Simulation summary

HSE06 on r2SCAN geometries gives a Ga atom (bonded to 4 O; 3.42 Å from the defect) at an O vacancy holding one H (charge +1; as H on metal; the missing O was bonded to 2 In and 1 Zn; nearest metals In at 2.1 Å, In at 2.1 Å, Zn at 2.3 Å, Ga at 2.9 Å and Zn at 3.1 Å) in amorphous InGaZnO$_{4}$ (a-InGaZnO$_{4}$) (remark: such values missed their lab check; a learned potential made the glass; the structure isn't a minimum in HSE06) a C_Q (e²qQ/h) of ⁷¹Ga of -20.5 MHz.